Relaxed structures from a DFT study of interstitial Li at the P core of the perfect 60° dislocation in InP (F-43m)

They can include metastable forms and reference structures, such as a clean host or a free molecule. Learned potentials proposed many of the starting structures, and made any amorphous part.

The defect in the dipole's cell (In288LiP288, charge +3), relaxed in r2SCAN:
577
Lattice="19.6787 -20.5315 -0.9592 23.5939 20.5315 0.4259 0 0 16.707" pbc="T T T"
P 23.933 -3.848 -0.067
In 19.062 -2.974 -0.074
In 26.348 -2.991 -0.058
P 16.714 -3.879 0.033
P 21.714 -7.255 0.121
P 29.09 -7.189 0.137
In 24.123 -6.41 0.088
P 31.575 -3.57 0.092
P 21.509 -17.532 0.217
In 23.965 -16.65 0.212
P 24.133 -14.087 0.228
In 26.58 -13.259 0.23
P 26.643 -10.674 0.191
In 21.781 -9.817 0.201
In 29.077 -9.8 0.219
In 16.914 -6.422 0.205
In 31.518 -6.226 0.192
P 11.411 -0.617 0.228
In 16.801 -16.68 0.274
P 16.948 -14.125 0.343
In 19.343 -13.241 0.267
P 19.38 -10.683 0.265
In 14.626 -9.85 0.401
P 14.554 -7.317 0.409
In 12.064 -3.087 0.436
In 34.2 -2.894 0.411
P 12.246 -10.709 0.541
In 9.828 -6.612 0.644
P 42.124 -0.463 0.592
In 37.461 0.436 0.621
P 34.993 -0.415 0.703
P 7.414 -7.327 0.771
P 9.804 -4.116 0.806
P 37.997 2.957 0.776
In 5.351 -2.933 0.942
In 33.45 4.067 0.947
In 35.858 7.304 0.895
P 33.441 6.573 1.01
In 1.294 0.47 1.119
P 31.091 3.187 1.077
In 31.018 10.685 1.112
P 6.026 -0.445 1.152
In 8.538 0.406 1.197
P 9.207 2.902 1.202
In 28.661 7.353 1.182
P 28.62 9.879 1.213
In 11.791 3.613 1.278
P 11.773 6.252 1.256
P 26.312 6.422 1.308
In 14.188 7.212 1.321
P 14.208 9.824 1.256
P 21.485 9.812 1.344
In 16.645 10.672 1.325
In 23.882 10.691 1.31
P 23.95 13.25 1.349
P 16.725 13.255 1.329
In 26.341 14.15 1.302
P 16.852 2.957 1.437
In 26.452 3.877 1.363
P 19.115 6.389 1.383
In 21.52 7.25 1.372
In 19.17 14.092 1.369
P 19.398 16.656 1.439
P 26.544 16.701 1.403
In 21.852 17.546 1.444
P 14.947 -0.549 1.541
P 24.109 2.957 1.472
In 19.267 3.828 1.469
In 17.3 0.42 1.637
P 22.163 -0.464 1.722
P 29.32 -0.422 1.714
In 24.532 0.425 1.712
P 20.282 -3.849 2.035
In 22.671 -2.99 1.997
In 31.42 0.858 2.023
P 27.679 -3.804 2.067
In 15.508 -3.027 2.107
In 30.121 -2.897 2.118
P 25.376 -7.246 2.189
In 20.495 -6.402 2.203
In 27.799 -6.382 2.207
In 20.347 -16.657 2.31
In 22.937 -13.23 2.317
P 22.991 -10.665 2.291
P 30.278 -10.725 2.316
In 25.415 -9.82 2.272
P 18.112 -7.273 2.296
P 32.73 -7.164 2.304
P 17.93 -17.569 2.356
P 20.521 -14.099 2.351
In 15.805 -13.235 2.441
In 18.193 -9.823 2.357
P 15.81 -10.695 2.479
In 13.363 -6.482 2.508
In 35.202 -6.39 2.454
P 13.215 -3.956 2.511
P 35.389 -3.811 2.507
In 11.05 -9.909 2.644
In 37.903 -2.993 2.571
P 11.015 -7.398 2.715
P 38.554 -0.484 2.704
In 41.001 0.434 2.686
In 34.042 0.681 2.832
In 6.283 -6.444 2.877
In 8.77 -3.167 2.926
In 36.946 3.922 2.875
P 6.375 -3.908 3.011
P 34.555 3.163 3.015
P 37.012 6.449 2.97
In 32.259 7.375 3.114
P 2.436 -0.426 3.197
In 4.899 0.47 3.237
In 29.919 4.05 3.178
P 32.219 9.889 3.185
P 9.517 -0.729 3.298
P 5.471 2.995 3.256
In 7.978 3.806 3.288
P 8.102 6.385 3.284
P 29.868 6.558 3.257
In 10.566 7.19 3.333
In 13.005 10.745 3.33
In 27.443 10.724 3.313
P 13.138 2.856 3.389
P 15.453 6.374 3.425
In 25.114 7.278 3.4
P 17.862 9.811 3.42
P 25.067 9.829 3.392
In 20.282 10.667 3.433
P 27.481 13.263 3.378
In 22.777 14.113 3.445
In 13.558 0.29 3.482
P 27.648 3.009 3.457
In 15.56 3.793 3.499
In 22.899 3.839 3.547
P 22.734 6.394 3.463
In 17.877 7.238 3.463
P 20.363 13.233 3.455
P 23.008 16.672 3.525
In 25.425 17.591 3.501
P 20.515 2.965 3.578
P 18.547 -0.455 3.768
P 25.76 -0.473 3.834
In 20.927 0.425 3.778
In 28.08 0.496 3.765
P 23.934 -3.849 4.111
In 19.059 -2.973 4.102
In 26.348 -2.991 4.119
P 16.71 -3.879 4.217
P 21.714 -7.255 4.299
P 29.091 -7.191 4.312
In 24.123 -6.411 4.266
P 31.575 -3.57 4.268
P 21.51 -17.533 4.393
In 23.965 -16.654 4.386
P 24.135 -14.089 4.404
In 26.58 -13.253 4.408
In 19.343 -13.24 4.445
P 19.38 -10.682 4.442
P 26.644 -10.67 4.368
In 21.781 -9.817 4.379
In 29.079 -9.802 4.391
In 16.913 -6.421 4.385
In 31.519 -6.226 4.368
P 11.412 -0.63 4.42
In 16.802 -16.679 4.452
P 16.948 -14.124 4.522
In 14.625 -9.848 4.577
P 14.552 -7.315 4.584
In 12.062 -3.079 4.621
In 34.199 -2.894 4.588
P 12.245 -10.709 4.717
In 9.825 -6.617 4.821
P 42.131 -0.463 4.766
In 37.46 0.437 4.798
P 7.411 -7.331 4.948
P 34.992 -0.415 4.88
P 9.805 -4.127 4.984
P 37.998 2.958 4.953
In 5.353 -2.932 5.116
In 33.45 4.067 5.124
In 35.857 7.305 5.071
P 33.441 6.573 5.187
P 6.033 -0.446 5.324
In 1.306 0.468 5.288
P 31.091 3.186 5.254
In 31.016 10.683 5.289
In 8.553 0.399 5.353
P 9.209 2.903 5.376
P 11.773 6.261 5.433
In 28.66 7.352 5.358
P 14.209 9.828 5.433
P 28.619 9.877 5.389
In 11.789 3.623 5.455
In 26.452 3.876 5.539
P 26.311 6.421 5.485
In 14.189 7.216 5.496
In 21.521 7.251 5.549
P 21.486 9.813 5.52
In 16.645 10.674 5.502
In 23.883 10.692 5.487
P 16.726 13.257 5.505
P 23.951 13.25 5.526
In 19.171 14.094 5.545
In 26.342 14.151 5.478
P 16.859 2.96 5.617
P 24.108 2.957 5.648
In 19.27 3.828 5.649
P 19.116 6.39 5.56
P 19.4 16.658 5.615
P 26.545 16.702 5.579
In 21.854 17.547 5.619
P 14.923 -0.542 5.664
In 17.273 0.415 5.811
P 22.164 -0.464 5.9
P 29.32 -0.422 5.891
In 24.532 0.425 5.889
P 20.28 -3.847 6.211
P 27.68 -3.805 6.243
In 22.669 -2.991 6.173
In 31.42 0.858 6.2
In 15.5 -2.996 6.281
In 30.122 -2.897 6.294
P 25.377 -7.247 6.367
In 20.494 -6.401 6.38
In 27.799 -6.383 6.382
P 17.931 -17.569 6.532
In 20.35 -16.658 6.487
P 20.522 -14.1 6.528
In 22.939 -13.231 6.493
P 22.993 -10.666 6.468
P 30.278 -10.721 6.493
In 18.192 -9.822 6.534
In 25.416 -9.822 6.452
P 18.111 -7.272 6.474
P 32.73 -7.162 6.48
In 15.804 -13.232 6.619
In 35.202 -6.389 6.63
P 15.807 -10.691 6.656
In 13.364 -6.482 6.686
P 13.217 -3.959 6.69
P 35.389 -3.81 6.684
In 37.903 -2.993 6.746
In 11.05 -9.911 6.821
P 11.017 -7.401 6.892
P 38.555 -0.483 6.879
In 41.002 0.434 6.857
In 34.042 0.681 7.01
In 6.282 -6.443 7.053
In 8.771 -3.169 7.096
In 36.946 3.923 7.052
P 37.012 6.45 7.147
P 6.375 -3.908 7.187
P 34.555 3.163 7.192
In 32.259 7.374 7.29
P 2.438 -0.426 7.373
In 4.902 0.469 7.404
P 5.473 2.994 7.432
In 29.918 4.049 7.354
P 29.867 6.558 7.434
P 32.219 9.888 7.361
P 9.516 -0.728 7.467
In 7.98 3.806 7.456
P 8.103 6.385 7.461
In 10.566 7.196 7.505
In 13.005 10.748 7.505
In 27.444 10.724 7.49
In 13.558 0.28 7.624
P 13.14 2.852 7.561
P 27.647 3.009 7.633
P 15.454 6.375 7.6
P 22.736 6.394 7.64
In 17.878 7.238 7.638
In 25.115 7.279 7.577
P 17.863 9.812 7.596
P 25.067 9.83 7.569
In 20.282 10.668 7.609
P 20.363 13.234 7.631
P 27.481 13.264 7.555
In 22.778 14.114 7.621
In 15.559 3.794 7.672
In 22.902 3.84 7.725
P 23.008 16.672 7.701
In 25.425 17.591 7.675
P 20.52 2.966 7.755
P 18.544 -0.454 7.938
In 28.081 0.496 7.942
P 25.761 -0.473 8.01
In 20.924 0.425 7.953
P 23.934 -3.848 8.287
In 19.055 -2.972 8.278
In 26.349 -2.991 8.295
In 24.123 -6.41 8.442
P 16.704 -3.873 8.389
P 31.575 -3.57 8.446
P 26.645 -10.677 8.548
P 21.714 -7.255 8.474
P 29.091 -7.188 8.489
In 31.519 -6.225 8.544
P 21.513 -17.533 8.571
In 16.801 -16.679 8.627
In 23.971 -16.653 8.562
P 24.135 -14.09 8.582
In 26.583 -13.264 8.589
In 19.343 -13.241 8.62
P 19.381 -10.684 8.618
In 21.781 -9.817 8.554
In 29.076 -9.799 8.566
In 16.91 -6.415 8.56
P 11.413 -0.625 8.589
P 16.948 -14.124 8.697
In 14.624 -9.845 8.756
P 14.55 -7.31 8.766
In 12.062 -3.075 8.793
In 34.2 -2.894 8.764
P 12.246 -10.709 8.894
P 42.125 -0.463 8.941
In 9.825 -6.619 8.996
In 37.462 0.436 8.974
P 7.411 -7.331 9.124
P 34.993 -0.415 9.056
P 37.997 2.958 9.129
P 9.807 -4.128 9.155
In 35.858 7.304 9.249
In 5.349 -2.933 9.289
In 33.449 4.067 9.301
P 31.091 3.187 9.431
P 33.441 6.573 9.364
P 6.029 -0.447 9.5
In 8.549 0.401 9.511
In 1.297 0.47 9.457
P 9.214 2.901 9.546
In 28.66 7.352 9.535
In 31.016 10.682 9.465
In 11.792 3.625 9.617
P 11.774 6.263 9.605
P 14.209 9.83 9.609
P 28.619 9.878 9.566
In 26.452 3.876 9.716
P 19.118 6.391 9.735
P 26.311 6.422 9.662
In 14.191 7.219 9.67
In 21.523 7.252 9.725
P 21.486 9.813 9.697
In 16.647 10.675 9.678
In 23.883 10.692 9.663
P 16.726 13.258 9.682
P 23.95 13.25 9.702
In 19.17 14.094 9.721
In 26.342 14.15 9.654
P 14.923 -0.542 9.831
P 16.864 2.959 9.788
P 24.109 2.957 9.826
In 19.274 3.828 9.824
P 19.398 16.658 9.791
P 26.543 16.701 9.755
In 21.852 17.547 9.793
In 17.273 0.413 9.983
P 22.164 -0.464 10.074
P 29.32 -0.422 10.068
In 24.533 0.425 10.065
In 22.67 -2.99 10.349
P 20.281 -3.849 10.384
P 27.679 -3.805 10.42
In 31.42 0.858 10.377
P 25.376 -7.246 10.542
In 15.5 -2.995 10.458
In 30.122 -2.897 10.471
P 22.992 -10.666 10.645
In 25.415 -9.82 10.626
P 18.112 -7.274 10.646
In 20.494 -6.402 10.555
In 27.799 -6.382 10.56
P 17.93 -17.569 10.708
In 20.347 -16.658 10.661
P 20.521 -14.101 10.704
In 22.937 -13.231 10.67
P 30.276 -10.716 10.669
In 18.193 -9.824 10.709
P 32.73 -7.161 10.657
In 15.804 -13.234 10.794
P 15.809 -10.694 10.832
In 35.202 -6.389 10.807
In 13.362 -6.473 10.866
P 13.213 -3.946 10.871
P 35.389 -3.81 10.861
In 37.904 -2.993 10.924
In 11.051 -9.911 10.998
In 41.003 0.433 11.036
P 11.017 -7.399 11.068
P 38.556 -0.484 11.056
In 6.284 -6.444 11.228
In 34.043 0.681 11.186
In 36.946 3.922 11.229
In 8.778 -3.174 11.264
P 37.012 6.449 11.324
P 6.379 -3.906 11.359
P 34.555 3.163 11.369
P 2.419 -0.426 11.547
In 29.919 4.05 11.531
In 32.259 7.375 11.467
P 32.22 9.889 11.538
P 9.499 -0.719 11.645
In 4.869 0.478 11.555
P 5.48 2.993 11.612
In 8 3.78 11.639
P 8.105 6.365 11.646
P 29.868 6.558 11.611
P 13.151 2.869 11.729
In 10.557 7.205 11.665
P 25.067 9.83 11.746
In 13.006 10.749 11.681
In 27.444 10.724 11.666
P 27.481 13.265 11.732
In 13.584 0.298 11.795
P 27.648 3.009 11.811
In 15.577 3.8 11.843
P 15.457 6.379 11.775
P 22.735 6.394 11.817
In 17.882 7.241 11.814
In 25.114 7.279 11.754
P 17.863 9.814 11.773
In 20.283 10.668 11.785
P 20.362 13.234 11.808
In 22.776 14.113 11.797
In 25.418 17.588 11.848
P 20.518 2.965 11.933
In 22.901 3.84 11.902
P 23.003 16.671 11.877
P 18.549 -0.458 12.108
In 20.926 0.425 12.128
In 28.08 0.496 12.119
P 25.76 -0.472 12.187
P 23.933 -3.848 12.463
In 19.061 -2.974 12.452
In 26.348 -2.991 12.472
In 24.123 -6.41 12.618
P 16.713 -3.882 12.556
P 31.575 -3.57 12.623
P 21.509 -17.532 12.746
In 23.964 -16.654 12.737
P 26.643 -10.673 12.722
In 21.78 -9.817 12.731
In 29.076 -9.801 12.746
P 21.714 -7.255 12.651
P 29.091 -7.19 12.666
In 16.914 -6.423 12.734
In 31.518 -6.226 12.722
P 11.423 -0.626 12.725
In 16.801 -16.68 12.804
P 24.135 -14.09 12.757
In 26.58 -13.257 12.762
In 19.343 -13.241 12.797
P 19.38 -10.683 12.794
P 16.948 -14.125 12.873
In 14.625 -9.849 12.93
P 14.553 -7.315 12.938
In 34.2 -2.894 12.942
In 12.067 -3.085 12.988
P 12.245 -10.709 13.072
P 42.127 -0.463 13.12
In 9.827 -6.622 13.172
P 34.993 -0.415 13.233
In 37.461 0.436 13.151
P 7.412 -7.328 13.301
P 9.809 -4.127 13.327
P 37.997 2.957 13.306
In 35.857 7.305 13.426
In 5.336 -2.962 13.462
In 33.45 4.067 13.478
P 33.441 6.573 13.541
In 1.298 0.471 13.642
P 31.091 3.187 13.608
In 31.017 10.684 13.642
P 5.93 -0.452 13.681
In 8.387 0.336 13.656
P 9.236 2.838 13.745
In 28.661 7.353 13.712
P 28.619 9.879 13.743
In 11.843 3.735 13.768
P 11.773 6.318 13.786
P 26.312 6.422 13.839
In 14.211 7.231 13.849
P 14.211 9.836 13.787
In 23.881 10.689 13.84
In 26.337 14.145 13.831
In 26.452 3.877 13.893
P 19.115 6.388 13.913
In 21.52 7.25 13.903
P 21.484 9.811 13.874
In 16.65 10.678 13.856
P 23.946 13.247 13.879
P 16.726 13.259 13.859
In 19.171 14.094 13.899
P 26.528 16.696 13.931
P 14.933 -0.555 14.008
P 16.86 2.95 13.965
P 24.109 2.957 14.003
In 19.271 3.826 14.003
P 19.399 16.658 13.969
In 21.853 17.547 13.973
P 29.32 -0.422 14.245
In 17.283 0.405 14.154
In 24.532 0.425 14.242
P 22.163 -0.464 14.251
In 22.67 -2.99 14.526
P 20.281 -3.848 14.563
P 27.679 -3.805 14.597
In 15.518 -3.01 14.626
In 30.122 -2.897 14.648
In 31.42 0.858 14.553
P 25.375 -7.246 14.719
In 20.495 -6.401 14.733
In 27.799 -6.382 14.737
Li 11.127 0.884 14.743
In 20.347 -16.658 14.84
In 22.937 -13.231 14.845
P 22.991 -10.666 14.821
P 30.276 -10.718 14.85
In 25.414 -9.82 14.803
P 18.112 -7.274 14.824
P 32.73 -7.162 14.835
P 17.93 -17.57 14.885
P 20.52 -14.1 14.881
In 18.193 -9.824 14.886
In 15.804 -13.235 14.971
P 15.809 -10.694 15.008
In 13.366 -6.486 15.04
In 35.202 -6.389 14.985
P 13.231 -3.958 15.047
P 35.389 -3.811 15.038
In 37.903 -2.993 15.102
In 11.05 -9.909 15.176
P 11.017 -7.397 15.246
P 38.555 -0.484 15.234
In 41.002 0.433 15.214
In 6.28 -6.449 15.407
In 8.766 -3.203 15.438
In 34.042 0.681 15.363
In 36.946 3.922 15.406
P 6.365 -3.91 15.539
P 34.555 3.163 15.545
P 37.012 6.449 15.5
In 32.259 7.376 15.644
P 2.419 -0.424 15.733
In 29.919 4.05 15.708
P 32.22 9.89 15.715
P 9.474 -0.737 15.835
In 4.869 0.484 15.793
P 5.471 2.998 15.786
In 7.987 3.789 15.809
P 8.101 6.372 15.811
P 29.868 6.559 15.788
In 27.443 10.723 15.843
P 13.11 2.803 15.9
In 10.555 7.202 15.881
In 25.114 7.278 15.93
P 17.859 9.804 15.95
P 25.066 9.829 15.922
In 13.005 10.748 15.863
P 27.478 13.262 15.908
P 27.648 3.009 15.987
In 15.553 3.773 16.015
P 15.445 6.358 15.955
P 22.735 6.393 15.994
In 17.873 7.229 15.992
In 20.279 10.663 15.963
P 20.361 13.23 15.985
In 22.775 14.111 15.975
In 25.42 17.589 16.034
In 13.698 0.211 16.071
P 20.517 2.964 16.11
In 22.901 3.839 16.079
P 23.004 16.67 16.056
P 18.546 -0.457 16.29
In 20.925 0.424 16.306
In 28.08 0.497 16.296
P 25.76 -0.472 16.364
